First-principles data

We ran GGA-PBEsol on ordered Cd0.8Zn0.2Se (11-20) (space group R3m) (8.5 Å thick film) and found that its ionisation energy is 5.72 eV.
When ordered Pt2AgSe2.5S0.5 (space group Cm) is calculated with r²SCAN, the K0 is 62 GPa.
We ran r²SCAN on Al5CoCu2Ru (010) (space group Imm2) (18.5 Å thick film) (remark: doubtful) and found that its electron work function is 4.35 eV.
We ran LDA on ordered Ba0.5Ca0.5Mg2Au3 (space group I4/mmm) (remark: doubtful: it includes the strain energy of another functional's geometry) and found that its excess enthalpy over a mechanical mixture of P4/mmm CaMg2Au3 and P4/mmm BaMg2Au3 is 29.57 meV/atom.
When a neutral Sc-on-Mo antisite in MgSc2MoO6 (space group R3) (40-atom cell) is calculated with BEEF-vdW, the calculated max. energy gap near EF is 2.289 eV and the calculated E_LUMO − E_HOMO is 0.000 eV.
We ran r²SCAN+D3(BJ)-ATM on MgN2Ti (11-20) (space group R-3m) (4.5 Å thick film) and found that its ionisation energy is 3.93 eV.
When GeTe2 (110) (space group I-42d) (20.5 Å thick film) is calculated with HSE06, the calculated minimum vertical band gap is 0.579 eV.
When a neutral Pd-on-Ti antisite in TiPdNi4 (space group F-43m) (24-atom cell) is calculated with r²SCAN, the avg. 1NN radial relaxation around the defect (+ outward, − inward) is 0.016 Å and the maximum host-atom displacement is 0.030 Å.